| Crystal | Symmetry | Theory | Result |
|---|---|---|---|
| AuCa2Pd | Fm-3m | r2SCAN meta-GGA | net moment 0.00 μB per atom |
| CNbTa | P3m1 | r2SCAN with the coupling to phonons | Sommerfeld coefficient γ in r2SCAN 1.93 mJ/(mol K²) |
| Cu2S4ScY | Pm | r2SCAN meta-GGA | volume 19.2 Å³ per atom |
| NaZr2BTe2 | P-3m1 | r2SCAN+rVV10 | net moment 0.00 μB per atom |
| Li13N7Zn4 | R3m | HSE06 hybrid DFT | calculated least direct gap 2.09 eV |
| Al6Mg4Te13 | I-43m | r2SCAN+rVV10 | volume 36.7 Å³ per atom |
| (001)-oriented Ag3Sc surface | I4/mmm | r2SCAN meta-GGA | surface energy 1.33 J/m² |
| La7N14NaZr6 | R-3 | r2SCAN meta-GGA | net moment 0.00 μB per atom |